First-principles data

Task: estimate the a mean-field microkinetic model on optB88-vdW//rev-vdW-DF2 (worse than guessing on published processes) result for plasma-free ALD of Rh on Rh(111) with (ethylcyclopentadienyl)(1,3-cyclohexadiene)Rh(I) dosed first and H2 second (doses: 10 Pa for 2 s then 100 Pa for 10 s, with 5 s purges, chd: 1,3-cyclohexadiene) (remark: this model missed its lab check; the model has no sink for the precursor's carbon, so any that stays limits growth; no sign that the precursor is stable).
Answer: top of the ALD temperature window over a 50 to 400 °C sweep 400 °C

Q: What does a mean-field microkinetic model on r2SCAN+rVV10//rev-vdW-DF2 (worse than guessing on published processes) give for Ru-on-Ru(0001) thermal ALD (precursor: Ru(acac)2(CO)2, first co-reactant: O2, second co-reactant: H2) (doses: 10 Pa for 2 s then 100 Pa for 10 s then 100 Pa for 10 s, with 5 s purges, acac: acetylacetonate) (remark: this model missed its lab check; the model has no sink for the precursor's carbon, so any that stays limits growth; no sign that the precursor is stable)?
A: The top of the ALD temperature window over a 50 to 400 °C sweep is 400 °C.

Q: What does a mean-field microkinetic model on optB88-vdW//rev-vdW-DF2 (worse than guessing on published processes) give for ABC-type thermal ALD of Ir on Ir(111) (A = Ir(EtCp)(chd), B = NH3, C = H2) (doses: 10 Pa for 2 s then 100 Pa for 10 s then 100 Pa for 10 s, with 5 s purges, chd: 1,3-cyclohexadiene) (remark: this model missed its lab check; the model has no sink for the precursor's carbon, so any that stays limits growth; no sign that the precursor is stable)?
A: The top of the ALD temperature window over a 50 to 400 °C sweep is 400 °C.

Task: estimate the a mean-field microkinetic model on rev-vdW-DF2 (worse than guessing on published processes) result for thermal atomic layer deposition of CoSi on the Co/Si-terminated (100) surface of CoSi by sequential exposure to Co(acac)2, SiCl4 and H2 (doses: 10 Pa for 2 s then 100 Pa for 10 s then 100 Pa for 10 s, with 5 s purges, acac: acetylacetonate) (remark: this model missed its lab check; growth from the precursor alone may be false; the model has no sink for the precursor's carbon, so any that stays limits growth; no sign that the precursor is stable; some by-products' volatility is assumed; rests on which adsorbates are assumed to crowd each other; the precursor may go on decomposing, so the real window may end far lower; the film may be impure; by-products leave only because the model's crowding weakens their binding).
Answer: top of the ALD temperature window over a 50 to 400 °C sweep 400 °C

Q: What does a mean-field microkinetic model on RPBE//rev-vdW-DF2 (worse than guessing on published processes) give for thermal molybdenum ALD on Mo(110) with allyl(cyclopentadienyl)molybdenum dicarbonyl followed by HCOOH (doses: 10 Pa for 2 s then 100 Pa for 10 s, with 5 s purges) (remark: this model missed its lab check; the precursor already loosens a ligand as it lands; the model has no sink for the precursor's carbon, so any that stays limits growth; no sign that the precursor is stable; saturation is unsure, as dense layers rebuild the surface)?
A: The top of the ALD temperature window over a 50 to 400 °C sweep is 400 °C.

Q: What does a mean-field microkinetic model on optB88-vdW//rev-vdW-DF2 (worse than guessing on published processes) give for RhSi growth on the Si-terminated (011) surface of MnP-type RhSi (lattice parameters b < a < c) by thermal ALD with (C5H5)Rh(CO)2 first and SiH3Cl second (doses: 10 Pa for 2 s then 100 Pa for 10 s, with 5 s purges) (remark: this model missed its lab check; the model has no sink for the precursor's carbon, so any that stays limits growth; no sign that the precursor is stable; some by-products' volatility is assumed)?
A: The top of the ALD temperature window over a 50 to 400 °C sweep is 400 °C.